First-principles data

We ran DFT (PBEsol) on Be1 Cu2 F8 Mg1 [P-1, triclinic] (remark: doubtful) and found that its electron effective mass is 6.40 m_e. When Mg1 Na2 S1 Te2 Zn1 [Cm, monoclinic] is calculated with TASK, the electron effective mass is 0.39 m_e. When Ga2 S1 Si1 [I-42d, tetragonal] is calculated with GAM, the electron effective mass is 0.12 m_e. We ran HSE06 hybrid DFT on Cd1 Ge1 Se4 Sn1 Zn1 [Pm, monoclinic] and found that its electron effective mass is 0.29 m_e. We ran r²SCAN+D3(BJ)-ATM on LuHfSbO6 [P312] and found that its electron effective mass is 0.44 m_e. When Br6 Pd1 Ra1 [R-3m, rhombohedral] is calculated with HLE17 (remark: doubtful: the gap is so narrow that the bands may be inverted), the electron effective mass is 0.40 m_e. When YScIn2N4 [P4mm] is calculated with DFT-LDA, the electron effective mass is 0.28 m_e. When Pb2 S3 Se1 Zn2 [R3m, rhombohedral] is calculated with DFT (PBEsol), the electron effective mass is 0.68 m_e.